{"compound": "tetragonal calcium lead molybdenum oxide CaPbMo2O8", "space_group": "I-4, #82", "method": "DFT (PBEsol)", "vL (polycrystal) [km/s]": 4.547, "transverse sound velocity vt of the polycrystalline aggregate [km/s]": 2.322, "θD^el [K]": 323.1}